DFT results

cubic Y2O3 in Ia-3, interstitial H, in its lowest form at each charge / HSE06 (remark: not checked against measurements) / trap level Et − Ev (-/+): 3.49 eV / dε(+1/-1)/dP, referenced to the VBM: 3 meV/GPa / pressure coefficient of the energy separation from the (+1/-1) level up to the CBM: 26 meV/GPa
monoclinic hafnia, oxygen vacancy complexed with niobium substituting for hafnium (VO–NbHf), 3-fold Hf-coordinated O site, mean distance 2.08 Å, total magnetic moment 1 μB for q = -2 and 2 μB for q = -3, metastable configuration for q = -2 / HSE06 (remark: the spin is unsure) / trap level Et − Ev (3-/2-): 5.29 eV / trap depth Ec − Et (3-/2-): 0.43 eV
bixbyite dysprosium sesquioxide, B-on-Dy substitution, on the 8a site with 6 O neighbours at a mean 2.28 Å / G0W0 from r2SCAN + r2SCAN relaxation energies (remark: an unsure finite-size correction; the carriers may be the host's own; a charge may not be stable; the host's gap may be too narrow; the carriers probably lie mostly on the host's atoms; not converged with the cell's size; not checked against measurements; 4f levels left out) / trap level Et − Ev (3+/4+): 0.94 eV
tetragonal PbTiO3 in P4mm, interstitial Cl / HSE06 (remark: a lower state may be missing; the guest may have taken a host atom's site; the host's gap is unsure; this method missed its lab check) / trap level Et − Ev (-/+): 1.17 eV / trap depth Ec − Et (-/+): 1.98 eV
HfSiO4 (hafnium silicate) in #141, gallium substituting for hafnium (GaHf) / r2SCAN with HSE06 band edges + a polaron self-interaction correction (remark: a charge may not be stable; the host's gap may be too narrow; the carriers probably lie mostly on the host's atoms; this method missed its lab check) / trap level Et − Ev (-/0): 1.23 eV / trap depth Ec − Et (-/0): 6.01 eV
ferroelectric lithium tantalate in #161, interstitial carbon atom (C_i) / HSE06 (remark: a lower state may be missing; the host's gap is unsure; this method missed its lab check) / trap level Et − Ev (2+/4+): 3.85 eV / trap depth Ec − Et (2+/4+): 1.63 eV / trap level Et − Ev (0/2+): 3.91 eV / trap depth Ec − Et (0/2+): 1.58 eV
ScAl7N8 in #8, interstitial molybdenum atom (Mo_i), alloy with ordered site occupancies / HSE06 (remark: a lower state may be missing; less sure for a partly filled d or f shell; an unsure finite-size correction; a charge may not be stable; the host's gap may be too narrow; this method missed its lab check) / trap level Et − Ev (4+/5+): 0.81 eV / trap depth Ec − Et (4+/5+): 4.57 eV
trigonal Te in P3121, interstitial Na / r2SCAN+rVV10 with HSE06 band edges + a hydrogenic model with r2SCAN's band mass (remark: an unsure finite-size correction; a lower state may be missing; spin-orbit coupling matters here, and is left out; this method missed its lab check) / trap level Et − Ev (0/+): 0.61 eV / trap depth Ec − Et (0/+): 0.00 eV
HfZrO4 (HZO) in #7, carbon substituting for oxygen (CO), alloy with ordered site occupancies, energetically preferred defect structure taken separately for each charge / DD-r2SCAN (remark: not checked against measurements) / trap level Et − Ev (2-/2+): 3.38 eV / dε(+2/-2)/dP, referenced to the VBM: 6 meV/GPa / pressure coefficient of the energy separation from the (+2/-2) level up to the CBM: 8 meV/GPa
an extra Rh atom in organosilicate glass (SiCOH) with one methyl group to each Si, mean over cells' lowest sites / PBEsol on r2SCAN geometries (remark: not checked against measurements; the glass is a bond-switching model) / trap level Et − Ev (-/0): 3.45 eV
substitutional N on the B site (N_B) in freestanding monolayer h-BN / r2SCAN+rVV10 + SOC (remark: such values missed their lab check) / trap level Et − Ev (0/+): 0.77 eV / (+1/0) transition level referenced to vacuum: -5.27 eV / trap level Et − Ev (-/0): 5.00 eV / (0/-1) transition level referenced to vacuum: -1.04 eV
zinc-blende aluminum arsenide, interstitial hydrogen atom complexed with carbon substituting for arsenic (H_i–C_As), ground-state structure at each charge state q / r2SCAN (remark: not checked against measurements) / trap level Et − Ev (2-/0): 1.39 eV / dε(0/-2)/dP, referenced to the VBM: -34 meV/GPa / pressure coefficient of the energy separation from the (0/-2) level up to the CBM: 14 meV/GPa